DFT results

When an In atom (bonded to 4 O; 3.09 Å from the defect) at interstitial H (charge +1; as a hydroxyl; nearest metals In at 2.6 Å, In at 2.7 Å, In at 3.1 Å, In at 3.3 Å and In at 3.4 Å) in In2O3 in the amorphous phase is calculated with HSE06 on r²SCAN geometries (remark: such values missed their lab check, which had only other elements; a learned potential made the glass; includes a lasting rearrangement of the glass), the ¹¹⁵In C_Q is 267 MHz.
When a surface O atom (bonded to 2 Hf, and to Al of the adsorbate; 0.7 Å below the adsorbate-free surface's top heavy atom) beside the adsorbed product of the step O-AlMe(OiPr)* + H2O → O-Al(OH)(OiPr)* + CH4 (earlier: AlMe2(OiPr) monomer binds at O-H and loses Me as CH4) on hydroxylated (-111) surface of monoclinic HfO2 with 2.3 terminal and 2.3 bridging OH groups per nm² (coverage = 0.76/nm2) is calculated with r²SCAN+rVV10 (remark: the product may have lower forms), the shortest O-Hf bond distance is 2.02 angstrom, the maximum bond distance r_max(O–Hf) is 2.18 angstrom and the O(surface)-Al(adsorbate) bond distance is 1.73 angstrom.
We ran ωB97M-V/SMD//B3LYP-D4 on the wet-etch step in which aqueous HF2⁻ breaks the Si-Ge bond of the SiGe cluster model SiH2(GeH3)-GeH3 (2 additional explicit water molecules, 1 M etchant, associative mechanism) (remark: this method missed its lab check) and found that its E_elec(RC) rel. to isolated reactants is -18.5 kJ mol⁻¹, its ΔE‡_el (separated reactants → TS1, Si-F bond formation) is 9.0 kJ mol⁻¹, its ΔE_elec of the first intermediate (adduct) vs. separated reactants is 7.8 kJ mol⁻¹, its Eel(INT2, bond cleaved, new group on the center) − Eel(separated reactants) is 29.5 kJ mol⁻¹, its electronic energy of the third transition state relative to the separated reactants (Si-F forms and 2 H transfers) is 42.8 kJ/mol and its electronic energy of the product complex relative to the isolated reactants is -99.5 kJ mol⁻¹.
We ran rev-vdW-DF2//r²SCAN+rVV10 on the reaction NH3(g) → NH2* + H* (dissociative adsorption) at the two atoms of one dimer (bare As and bare As) on pristine GaAs(001) c(4×4)β (central dimer of the block, 1.28 nm² surface cell) (remark: not checked against measurements) and found that its reactant adsorption energy (negative if bound) is -0.25 eV.
We ran LAK on r²SCAN geometries on an O atom (bonded to 2 In, 1 Ga and 1 Zn at 1.89 to 2.23 Å) in a-InGaZnO (In:Ga:Zn = 4:1:1) (melt-quench model no. 7, without defects) (remark: such values missed their lab check; a learned potential made the glass) and found that its ¹⁷O quadrupolar coupling constant C_Q is -1.77 MHz.
We ran LAK on r²SCAN geometries on a Ga atom (bonded to 5 O at 1.85 to 2.04 Å) in a-InGaZnO (In:Ga:Zn = 1:2:1) (melt-quench model no. 8, without defects) (remark: such values missed their lab check; a learned potential made the glass) and found that its C_Q(⁷¹Ga) is 13.0 MHz.
We ran r²SCAN with half a core hole on an O atom (neighbours Zn at 2.01 Å (which has 5 O), In at 2.11 Å (5 O), In at 2.12 Å (5 O), Ga at 2.15 Å (5 O); 2.77 Å from the defect) at an O vacancy (charge +2; the missing O was bonded to 2 In and 1 Ga; nearest metals In at 2.3 Å, In at 2.3 Å, Ga at 2.4 Å, Zn at 2.6 Å and Zn at 3.4 Å) in a-InGaZnO (In:Ga:Zn = 4:2:3) (1 eV broadening applied, energy calibrant: measured ZnO peak) (remark: not checked against measurements; a learned potential made the glass) and found that its absolute height of the 1st of 3 peaks in the oxygen K-edge absorption spectrum is 0.95 Mb, its O K-edge XAS peak cross-section (peak 2 of 3) is 1.16 Mb and its peak absorption cross section σ_peak at the oxygen K edge (3rd peak out of 3) is 0.58 Mb.
We ran r²SCAN+rVV10 on the reaction Si-O + H2S → Si-SH + H-O of one molecule with one Si-O bond in HfSiO4 glass (at one 1.61 Å bond picked for a low transition state and for a low product, with the attacked Si bonded to 4 O, and the leaving O to 1 Si and 1 Hf at an angle of 137° to the bond, in the product) (remark: a learned potential made the glass; other bonds change too; the attacked bond doesn't fully break) and found that its Bader atomic charge Q of the attacked silicon centre is 3.15 e, its net Bader charge on the departing O is -1.44 e, its atoms-in-molecules (AIM) net charge of the molecule's sulfur is -0.59 e and its q_Bader(transferred H) is 0.68 e.